Q: What does DFT (r2SCAN) give for TlHf2N3 in P2_1/m, no. 11?
A: The D_calc is 10.56 g/cm³ and the cohesive energy per atom is 6.23 eV per atom.

Q: What does G0W0 from r²SCAN, before the exciton give for Rb7Ga(BF4)Br7 in R3m, no. 160?
A: The computed G₀W₀ quasiparticle gap (excitonic effects neglected) is 6.56 eV.

Task: estimate the r²SCAN+rVV10 result for GaAl5P6 in P31m.
Answer: D_calc 2.65 g/cm³, energy relative to the most stable decomposition products 8 meV atom⁻¹ and cohesive energy per atom 4.27 eV per atom

Q: What does DFT (r2SCAN) give for NaCa2Mg8Rh4 in I4/mmm, no. 139?
A: The D_calc is 4.04 g/cm³, the energy relative to the most stable decomposition products is 85 meV atom⁻¹, the cohesive energy per atom is 3.01 eV per atom and the total density of states (TDOS) at EF is 0.43 per eV per atom.

Q: What does r²SCAN+rVV10 give for silicon diselenide in P-3m1, no. 164?
A: The bulk modulus B is 40 GPa.

Q: What does DFT (r2SCAN) give for the He interstitial in Y4Pt2N in Fd-3m, no. 227 (remark: in a cell of 28 atoms)?
A: The binding energy (BE) of one additional He atom is -1.94 eV and the change in cell volume induced by one extra helium atom is 6.6 Å³.

Q: What does DFT (r2SCAN) give for HgRh2S4 in P2/m, no. 10?
A: The formation enthalpy is -0.45 eV per atom.

Q: What does r²SCAN+rVV10 give for a (100) slab of BeAl2SeS3 in Pnma, no. 62?
A: The E_vac − E_VBM is 6.05 eV.

Task: estimate the DFT (r2SCAN) result for PrHg3Te in Cmcm, no. 63.
Answer: D_calc 10.27 g/cm³, energy relative to the most stable decomposition products 20 meV atom⁻¹ and total density of states (TDOS) at EF 0.33 per eV per atom

Q: What does r²SCANh give for FeNiSb6 in Pn-3?
A: The formation enthalpy is -0.05 eV per atom.

Q: What does DFT (r2SCAN) give for Li2Ba3B12Se3 in P-4m2, no. 115?
A: The magnetic moment is 0.00 Bohr magnetons per atom.

Task: estimate the hybrid DFT (HSE06) result for Th3P4-type zirconium(IV) nitride.
Answer: computed E_gap 1.56 eV
When it is measured, the band gap is 1.6 eV (cubic (c-Zr3N4)).

Task: estimate the DFT (r2SCAN) result for Ba2Sr2ZnSc2HfO8Te2 in I-4m2, no. 119.
Answer: D_calc 6.05 g/cm³, energy relative to the most stable decomposition products 28 meV atom⁻¹ and cohesive energy per atom 5.88 eV per atom

Q: What does DFT (r2SCAN) give for KNaSr3Ir8Si8 in I4mm, no. 107?
A: The D_calc is 8.67 g/cm³, the energy relative to the most stable decomposition products is 17 meV atom⁻¹, the cohesive energy per atom is 5.67 eV per atom and the total density of states (TDOS) at EF is 0.28 per eV per atom.

Q: What does HSEsol give for orthorhombic CaHfO3 in Pnma?
A: The magnetic moment is 0.00 Bohr magnetons per atom.

Task: estimate the G0W0 from r²SCAN (with r²SCAN's spin-orbit coupling added) result for Se4S in C2.
Answer: computed direct bandgap Eg,dir (G0W0 with SOC) 2.44 eV and lowest direct bandgap relative to the fundamental bandgap (one-shot GW with spin-orbit interaction) 0.16 eV